Simulation summary

Task: estimate the DFT (r2SCAN) result for LiIr intermetallic [P-6m2] (remark: not checked against measurements).
Answer: S_F, summed over both spins 38.2 Å⁻², Fermi velocity averaged over the Fermi surface 8.45 ×10⁵ m/s and Fermi-level DOS per atom 0.573 states/(eV atom)

Q: What does LAK give for VIr3 intermetallic [Pm-3m] (remark: not checked against measurements)?
A: The S_F, summed over both spins is 27.5 Å⁻², the Fermi velocity averaged over the Fermi surface is 6.92 ×10⁵ m/s and the Fermi-level DOS per atom is 0.399 states/(eV atom).

Task: estimate the DFT (PBEsol) result for NbRh intermetallic [P2/m] (remark: not checked against measurements; the lattice has imaginary phonons at 295 K in one or more functionals).
Answer: S_F, summed over both spins 40.8 Å⁻², Fermi velocity averaged over the Fermi surface 4.70 ×10⁵ m/s and Fermi-level DOS per atom 0.991 states/(eV atom)

Q: What does DFT (PBEsol) give for CuAu-type LiBi (remark: not checked against measurements)?
A: The S_F, summed over both spins is 31.3 Å⁻², the Fermi velocity averaged over the Fermi surface is 14.8 ×10⁵ m/s and the Fermi-level DOS per atom is 0.319 states/(eV atom).

Q: What does RPBE give for YCo2Si2 (yttrium cobalt silicide) [I4/mmm] (remark: not checked against measurements)?
A: The S_F, summed over both spins is 21.3 Å⁻², the Fermi velocity averaged over the Fermi surface is 4.21 ×10⁵ m/s and the Fermi-level DOS per atom is 0.557 states/(eV atom).

Task: estimate the r2SCAN (VASP) result for full-Heusler LiRhGa2 (remark: not checked against measurements).
Answer: S_F, summed over both spins 37.2 Å⁻², Fermi velocity averaged over the Fermi surface 9.61 ×10⁵ m/s and Fermi-level DOS per atom 0.339 states/(eV atom)

Task: estimate the DFT (PBEsol) result for Heusler LuCu2In (remark: not checked against measurements).
Answer: S_F, summed over both spins 23.1 Å⁻², Fermi velocity averaged over the Fermi surface 7.55 ×10⁵ m/s and Fermi-level DOS per atom 0.357 states/(eV atom)

Q: What does DFT (PBEsol) give for CrB-type HfAl [Cmcm] (remark: not checked against measurements)?
A: The S_F, summed over both spins is 24.4 Å⁻², the Fermi velocity averaged over the Fermi surface is 5.56 ×10⁵ m/s and the Fermi-level DOS per atom is 0.548 states/(eV atom).